Calculated properties

hafnium molybdate, 2D slab by PBEsol -> VBM depth below vacuum 8.83 eV
4H-silver iodide (P6₃mc), 2D slab, 1 ML by r²SCAN+D3(BJ) -> VBM depth below vacuum 5.97 eV
triclinic BaAs₂Te₂Se₆ (P1̄), (110) surface, 4.3 Å thick film by vdW-DF-cx -> VBM depth below vacuum 4.54 eV
hexagonal zinc telluride (P6₃mc), (101̄0) surface, 7.4 Å thick film by HSE06@PBE -> VBM depth below vacuum 5.68 eV; vs experiment: ZnTe (cubic): ionisation energy = 5.76 eV (298 K, photoelectric threshold)
trigonal ordered AlP₀.₂₅As₀.₇₅ (P3m1), (112̄0) surface, 4.0 Å thick film by LDA -> VBM depth below vacuum 5.82 eV
orthorhombic ordered Mg₀.₅Cd₀.₅Te (Pmn2₁), (100) surface, 11.4 Å thick film by HSE06 -> VBM depth below vacuum 6.11 eV
monoclinic CuIrS₂ (P2₁/m), (110) surface, 12.2 Å thick film by HSE06 -> VBM depth below vacuum 5.90 eV
Ga₆Se₅S, Te_Se center (site 4 of 5) in a sheet, 1 out of 15 by EV93 (remark: doubtful) -> VBM depth below vacuum 5.56 eV
CrPS₃Te, 2D slab by HSE06 -> VBM depth below vacuum 6.62 eV
Ba2CdAsBi (Cmc21), (100) surface, 9.4 Å film by HSE06 -> VBM depth below vacuum 3.52 eV
orthorhombic HgGeSe (Pmn2₁), (100) surface, 11.6 Å thick film by HSE06 -> VBM depth below vacuum 4.75 eV
monoclinic rubidium tin trichloride (P2₁/m), (100) surface, 10.9 Å thick film by HSE06 -> VBM depth below vacuum 6.54 eV
Ti₃Te, (111)-oriented film, roughly 7 Å in thickness, outermost Ti sites occupied by Hf by HSEsol+SOC -> VBM depth below vacuum 4.23 eV
rhombohedral cesium hexafluorobromate (R3̄m), (112̄0) surface, 8.6 Å thick film by HSE06 -> VBM depth below vacuum 8.75 eV
orthorhombic Cd₄ZnSTe₄ (Imm2), (100) surface, 6.7 Å thick film by HSE06 (remark: doubtful: the cells may differ in a second way, such as a distortion that only some of them made, so their differences needn't come from the stated change) -> VBM depth below vacuum 5.62 eV
orthorhombic AgHgSI (P2₁2₁2₁), (010) surface, 7.6 Å thick film by TASK -> VBM depth below vacuum 5.97 eV
AlSiCN (P3m1), (11-20) surface, 6.2 Å film by r2SCAN -> VBM depth below vacuum 5.30 eV
AgBi2Se3Cl (P21/m), (010) surface, 10.2 Å film by PBEsol -> VBM depth below vacuum 5.10 eV
SrSbS2I (P21/m), (110) surface, 4.2 Å film by SOGGA -> VBM depth below vacuum 5.84 eV
orthorhombic LaSeCl (Pnma), (100) surface, 11.3 Å thick film by TASK -> VBM depth below vacuum 5.97 eV
MgCdS2 (Pmmn), (010) surface, 7.9 Å film by PBEsol -> VBM depth below vacuum 5.32 eV
tetragonal Mn₂GeSe₄ (I4̄2m), (101) surface, 5.1 Å thick film by LDA (remark: not the ground state) -> VBM depth below vacuum 5.21 eV
CaPb2Te3, (010) film, about 10 Å thick by HISS -> VBM depth below vacuum 4.87 eV
orthorhombic Ag₂CrGaF₈ (Cmmm), (010) surface, 3.8 Å thick film by LDA -> VBM depth below vacuum 6.41 eV